- LuMn2Ge2 in I4/mmm, (100) surface, 3.8 Å film: HSE06 mean density of states in a window of roughly ±0.2 eV centred on EF 0.376 states/eV per atom, spin polarization around the Fermi energy -6.38 %, maximum spin magnetic moment on a single atom 3.905 μ_B
- Nb2Cu3Al(10-10) in P63/mmc, hexagonal, thickness t = 4.3 Å: r²SCAN (remark: doubtful) mean density of states in a window of roughly ±0.2 eV centred on EF 0.645 states/eV per atom
- TiTa2Nb2(110) in C2/m, monoclinic, thickness t = 4.3 Å: HSE06 mean density of states in a window of roughly ±0.2 eV centred on EF 0.919 states/eV per atom
- CoV(110) in Pm-3m, cubic, thickness t = 10.1 Å: r²SCAN (remark: doubtful) mean density of states in a window of roughly ±0.2 eV centred on EF 0.819 states/eV per atom, spin polarization around the Fermi energy 8.01 %, maximum spin magnetic moment on a single atom 1.717 μ_B
- RhPt8Al2(001) in C2/m, monoclinic, thickness t = 17.7 Å: r²SCAN mean density of states in a window of roughly ±0.2 eV centred on EF 0.801 states/eV per atom
- BaAu5 in P6/mmm, hexagonal: PBEsol mean density of states in a window of roughly ±0.2 eV centred on EF 0.402 states/eV per atom
- Pt4Sn in I4/m, (110) surface, 8.9 Å film: HSE06 mean density of states in a window of roughly ±0.2 eV centred on EF 0.501 states/eV per atom
- NdRh2P2 in P4/nmm, tetragonal: HSE06 mean density of states in a window of roughly ±0.2 eV centred on EF 0.313 states/eV per atom, spin polarization around the Fermi energy 1.15 %, maximum spin magnetic moment on a single atom 3.039 μ_B
- LiCeCu2P2 in P-3m1, (11-20) surface, 7.9 Å film: LDA mean density of states in a window of roughly ±0.2 eV centred on EF 1.648 states/eV per atom, spin polarization around the Fermi energy 82.08 %, maximum spin magnetic moment on a single atom 0.889 μ_B
- NbVRu2 in P4/mmm, tetragonal: MS-B86bl mean density of states in a window of roughly ±0.2 eV centred on EF 0.825 states/eV per atom, mean magnitude of the group velocity on the Fermi surface 3.878 10⁵ m/s
- Mg3Au2Zn4 in C2/m, monoclinic: r²SCAN mean density of states in a window of roughly ±0.2 eV centred on EF 0.311 states/eV per atom
- LaY4Al2 in R-3m, rhombohedral: v2-sregTM mean density of states in a window of roughly ±0.2 eV centred on EF 0.875 states/eV per atom
- TiAu2Al(110) in Fm-3m, cubic, thickness t = 9.0 Å: PBEsol mean density of states in a window of roughly ±0.2 eV centred on EF 0.794 states/eV per atom
- Mo2Ru3Ni in P3m1, (11-20) surface, 5.4 Å film: r²SCAN mean density of states in a window of roughly ±0.2 eV centred on EF 1.128 states/eV per atom
- MgAu4Zn2Al in R-3m, rhombohedral: r²SCAN mean density of states in a window of roughly ±0.2 eV centred on EF 0.243 states/eV per atom
- AgOF in C2/m, monoclinic: LDA mean density of states in a window of roughly ±0.2 eV centred on EF 0.746 states/eV per atom
- TaAsTe in Immm: BLYP mean density of states in a window of roughly ±0.2 eV centred on EF 0.525 states/eV per atom
- MgPt2Si2 in C2/m: r²SCAN+SOC mean density of states in a window of roughly ±0.2 eV centred on EF 0.267 states/eV per atom
- Y5N in R-3m, rhombohedral: r²SCAN mean density of states in a window of roughly ±0.2 eV centred on EF 1.000 states/eV per atom
- Sc2As in P-62m, hexagonal: HSEsol mean density of states in a window of roughly ±0.2 eV centred on EF 0.676 states/eV per atom
- CaScSe2(100) in P4/nmm, tetragonal, thickness t = 7.9 Å: PBEsol mean density of states in a window of roughly ±0.2 eV centred on EF 0.423 states/eV per atom
- Pd2Ni3GeSi3(010) in Amm2, orthorhombic, thickness t = 16.1 Å: PBEsol mean density of states in a window of roughly ±0.2 eV centred on EF 0.490 states/eV per atom
- MgScGa in P63/mmc, hexagonal: r²SCAN+SOC mean density of states in a window of roughly ±0.2 eV centred on EF 0.206 states/eV per atom
- vanadium digermanide(11-20) in P6222, hexagonal, thickness t = 8.7 Å: r²SCAN+D3(BJ)-ATM (remark: doubtful) mean density of states in a window of roughly ±0.2 eV centred on EF 0.416 states/eV per atom